Simulation summary

Compound	Symmetry	Method	Result
Pd$_{3}$InSn$_{2}$	P2$_{1}$/m	DFT-r2SCAN	plasma energy 5.66 eV; Fermi velocity v$_{F}$ (rms) 9.48 ×10⁵ m/s; λ × ρ$_{0}$ 15.3 ×10⁻¹⁶ Ω m²; ħω_p,min 3.23 eV; maximum Drude plasma frequency 7.01 eV; ρ × λ (best axis) 10.1 ×10⁻¹⁶ Ω m²
Y$_{2}$Co$_{3}$Si$_{5}$	Ibam	DFT-r2SCAN	Curie point temperature 116 K; magnetic transition temperature (MFA) 221 K; Weiss temperature 221 K; spin wave (SW) bandwidth W$_{SW}$ 329 meV